Computed values

[transition-state theory on r2SCAN+rVV10] amorphous SiO2 with 4.1 OH per 100 Å² of surface, reaction CH3O3S* + H* → MeSO3H at a full inhibitor layer of methanesulfonic acid (bound by MeSO3H + OH* → CH3SO3* + H2O; 3.4 per nm²), lateral cell area: 1.45 nm² (remark: this method missed its lab check on layers' densities and losses; one patch of a glass that a learned potential made; the adsorbed product is no minimum; the loss may only thin the layer; the products lie above the transition state; the slab has a lower form): log10 of the net rate per site in s⁻¹ at 150 °C, ignoring competing reactions = -6.5, log10 of the net rate per site in s⁻¹ at 250 °C, ignoring competing reactions = -1.8, log10 of the net rate per site in s⁻¹ at 350 °C, ignoring competing reactions = 1.3, log10 of the net rate per site in s⁻¹ at 450 °C, ignoring competing reactions = 3.6
[HSE06 (relaxed in HSE06)] H_i in a-Ga-Zn-O (Ga:Zn = 1:2), realization no. 6 of the 156-atom cell, electron chemical potential at the CBM, atomic reference ½H2 (remark: a learned potential made the glass; the activation energy is too high, to judge by measurements; a lower path may be missing): E_f + Em (lowest formation energy, long-range migration barrier), q = +1 = 0.82 eV